First-principles data

the reaction Ir(C2H4)* → Ir* + C2H4* on Ir(111) precovered with 3.9 CO per nm², 1.03 nm² cell / RPBE//rev-vdW-DF2 (remark: DFT didn't follow the whole path) / E_a from the adsorbed reactant: 1.78 eV / reverse barrier height, E_b,rev, from products at infinite separation on the surface: 0.21 eV
freestanding Al2O3 thin film with (100) surfaces and 6 cation layers derived from the bulk θ structure (C2/m), indexed using lattice parameters 11.8, 2.9 and 5.6 Å, applied biaxial strain of +2%, nothing adsorbed / r²SCAN+rVV10 (remark: the same calculation in HSE06 missed its lab check; the k-mesh can miss a band edge) / bulk-referenced ionization potential (average of the two surfaces): 6.96 eV
amorphous SiO2 with 4.1 OH per nm², Hf(NO3)4 adsorbed, 1.45 nm² cell / transition-state theory on rev-vdW-DF2//r²SCAN+rVV10 (remark: not checked against measurements; one patch of a glass that a learned potential made; the slab has a lower form) / Arrhenius activation energy of molecular desorption at 250 °C: 1.22 eV / log10 of the molecular desorption rate constant in s⁻¹ at 150 °C: 6.2 / log10 of the molecular desorption rate constant in s⁻¹ at 250 °C: 9.0 / log10 of the molecular desorption rate constant in s⁻¹ at 350 °C: 10.8 / log10 of the molecular desorption rate constant in s⁻¹ at 450 °C: 12.2
gas-phase reaction [InH2Et]2 → 2 InH2Et / a collision-limit estimate on PBE0-D3(BJ) (remark: not checked against measurements) / upper limit of log10 k∞ (k∞ in s⁻¹) at 200 °C: 7.9 / upper limit of log10 k∞ (k∞ in s⁻¹) at 300 °C: 10.0 / upper limit of log10 k∞ (k∞ in s⁻¹) at 400 °C: 11.4
gaseous RuOBr3, name: tribromooxoruthenium / B2GP-PLYP-D3(BJ)//ωB97X-D3(BJ) (remark: not checked against measurements; spin-contaminated) / E(neutral) − E(anion) at the anion's equilibrium geometry: 3.79 eV
gaseous AsH3, name: arsine / ωB97M-V//ωB97X-D3(BJ) / As 4p contribution to the orbital from which the electron is removed in vertical ionisation: 71 % / As 4s contribution to the orbital from which the electron is removed in vertical ionisation: 15 % / H 1s contribution to the orbital from which the electron is removed in vertical ionisation: 13 % / rms radius of the orbital vacated by ionization without geometry relaxation: 1.5 Å
homonuclear pair of neutral cesium atoms in isolation, state: lowest found, energy reference: free atoms / scalar-relativistic CCSD(T) (remark: not checked against measurements) / potential energy of interaction with the atoms 4 Å apart: -0.229 eV
F2 adsorbed on Ge(100)-(2×1), with one Cl on each dimer atom, coverage 0.78 per nm², intact / ωB97M-V//r²SCAN+rVV10 (remark: not checked against measurements; at best metastable, as a reacted form is lower in r2SCAN+rVV10) / adsorption energy E_ads (negative = exothermic): -0.05 eV
beta-Si3N4 in P63/m, No. 176, Pd at an interstitial site, at the lowest point of the migration energy curve / r2SCAN (remark: not checked against measurements) / lowest principal elastic dipole moment at charge 0 (positive sign: defect expands the lattice): 4.6 eV / P_2 (q = 0), elastic dipole tensor eigenvalue with P_1 ≤ P_2 ≤ P_3 (positive for expansion): 4.6 eV / highest principal component of the elastic dipole tensor, P_max (charge state 0, positive for expansion of the host): 5.7 eV
T-phase (P4mm) PbTiO3 (001) layer between two grounded Cu (001) contacts, 17 cation planes thick, ending in PbO, fcc Cu strained to fit the film, abrupt single-domain model / r²SCAN+rVV10 (remark: not checked against measurements) / bulk-averaged out-of-plane polar cation–anion offset Δz_bulk: 0.41 Å
a parallel bilayer of H-MoTe2 in AbA BcB stacking, at +1% biaxial strain, sites lettered from the bottom, anions in capitals / r²SCAN+rVV10 (remark: not checked against measurements) / VBM at Γ relative to the vacuum level above: -5.039 eV / share of the VBM partial charge density in layer 1 from the bottom: 47 % / share of the VBM partial charge density in layer 2 from the bottom: 53 % / CB edge position (K point) vs. top vacuum level: -4.078 eV / proportion of the conduction-band-edge state localised in layer 1 from the bottom: 100 % / proportion of the conduction-band-edge state localised in layer 2 from the bottom: 0.00 %
vacancy of Se beside a vacancy of Se across the layer in free-standing monolayer GeSe (puckered) / dielectric-dependent range-separated hybrid r²SCAN (remark: the defect holds the carrier little better than the perfect sheet does; the same atoms are lower as another defect; an unsure charge correction; a charge is only barely stable; such values missed their lab check) / double acceptor level (-/2-) above E_v: 2.33 eV / double acceptor level (-/2-) below E_c: 0.32 eV / vacuum-referenced (-1/-2) charge transition level: -3.18 eV
gas-phase ion-pair formation e⁻ + GeH2(OMe2) → GeH2⁻ + Me2O⁺ + e⁻ / PBE0-D3(BJ)//ωB97X-D3(BJ) (remark: not checked against measurements) / thermochemical threshold E_th(0 K): 9.12 eV
homogeneous gas reaction MoO2Cl2 + SiH4 → MoH(O)(SiH3O)Cl2 (addition route) / ωB97X-D3(BJ) / S(TS) − S(separated reactants) at 298 K and 1 bar on the singlet spin surface: -142.3 J/(mol K) / zero-point energy correction to the activation enthalpy from separated reactants (singlet pathway): 7.4 kJ mol⁻¹
Si dangling bond backed by two C and one N near the nitrided SiO2/4H-SiC(11-20) interface, 0.6 Å into the 4H-SiC from interface 1, total charge 0, reaction: Si-H + HF → Si-F + H2 / r²SCAN + harmonic transition-state theory (remark: one path at one site in one model; only H's modes are counted; no tunnelling; not checked against measurements) / k_H/k_D for the forward reaction at 125 °C: 3.5 / k_H/k_D for the forward reaction at 400 °C: 2.3
zinc-blende GaAs in F-43m, N on As's site, neutral, 1e20 defects/cm³ / PBEsol (partly with r²SCAN force constants) + T-matrix and Boltzmann transport (remark: the same calculation in r2SCAN missed its lab check) / lattice thermal conductivity reduction at 300 K: 23 % / additional thermal resistivity at 300 K: 8.5 m K/kW
the gas-phase reaction Rh(MeCp)(CO)2 → Rh(CO)2 + MeCp / a collision-limit estimate on r²SCAN-D4//PBE0-D3(BJ) (remark: not checked against measurements) / upper limit of log10 k∞ (k∞ in s⁻¹) at 200 °C: -18.5 / upper limit of log10 k∞ (k∞ in s⁻¹) at 300 °C: -11.7 / upper limit of log10 k∞ (k∞ in s⁻¹) at 400 °C: -6.9
amorphous In-Ga-Zn oxide (In:Ga:Zn = 10:1:1), O atom (bonded to 3 In and 1 Zn; 3.58 Å from the defect) at an O vacancy holding one H (charge -1; as H on metal; the missing O was bonded to 2 In and 1 Ga; nearest metals Ga at 2.0 Å, In at 2.7 Å, In at 3.0 Å, In at 3.1 Å and In at 3.4 Å) / HSE06 on r²SCAN geometries (remark: such values missed their lab check; a learned potential made the glass; it may ionize in a larger cell; metals trap two of the electrons, and in HSE06 such forms are almost never as stable as charge +1; includes a lasting rearrangement of the glass) / nuclear quadrupole coupling constant C_Q of ¹⁷O: 3.69 MHz
pristine AlN(10-10), Al atom (bonded to 3 C, and to N of the surface) of intact adsorbed AlMe3, θ = 1.08 nm⁻² / r²SCAN on r²SCAN+rVV10 geometries (remark: at best metastable, as a reacted form is lower) / Bader charge on Al in the ground state: 2.31 e / Bader atomic charge q(Al) in the core-hole final state, hole charge counted: 2.38 e / gain in QTAIM electron population of the adsorbate due to the core hole (exaggerates the charge transfer): 0.26
cubic In2O3, C-H pair (C_O–H_i), charge -1, C1 symmetry, local vibrational mode: the 2nd highest of 4, a bend or wag of H across its bond to C / PBEsol at r²SCAN's lattice / harmonic wavenumber ν̃: 876 cm⁻¹
the aqueous equilibrium [Hf(OH)6]²⁻ + C3H4O4 ⇌ [Hf(C3H2O4)(OH)4]²⁻ + 2 H2O, ligand, in any protonation state: malonate / ωB97M-V/SMD//B3LYP-D4 with no outer waters (remark: not checked against measurements, and ωB97M-V/SMD's mean absolute error on binding constants is 8.1 log units) / decimal logarithm of the equilibrium constant K at 25 °C: 21.0 / standard Gibbs free energy change for the reaction at 25 °C: -119.8 kJ mol⁻¹
gas-phase reaction SiH3(Me-amd) → SiH2(Me-amd) + H, Me-amd: N,N'-dimethylacetamidinato / r²SCAN-D4//PBE0-D3(BJ) / BDE_298: 357.1 kJ mol⁻¹
Si1 Ti1 in Pnma, No. 62, Ti-rich by 0.2 at.% / r²SCAN + transition-state theory with r²SCAN vibrations (remark: this method missed its lab check on diffusion in compounds; leaves out a mechanism that could be faster; a lower path may exist; uses lower magnetic states in which it wasn't relaxed) / Arrhenius activation energy of the a-axis net-transport diffusion coefficient (not the tracer one) of Ti at 300 °C: 3.10 eV / base-10 logarithm of the net-transport diffusion coefficient of titanium along [100], as distinct from its tracer value, in cm²/s at 100 °C: -45.6 / base-10 logarithm of the net-transport diffusion coefficient of titanium along [100], as distinct from its tracer value, in cm²/s at 300 °C: -30.8 / base-10 logarithm of the net-transport diffusion coefficient of titanium along [100], as distinct from its tracer value, in cm²/s at 400 °C: -26.8 / a-axis diffusion prefactor D_0 for net transport of titanium, not tracer: 0.0003 cm²/s / activation volume of the non-tracer, net-transport diffusivity of Ti in the [100] direction: 0.72 atomic volumes
the gas-phase dissociative electron attachment e⁻ + SiMe2(NEtMe) → SiMe2⁻ + NEtMe / ωB97M-V//ωB97X-D3(BJ) (remark: not checked against measurements) / thermochemical threshold E_th(0 K): 2.42 eV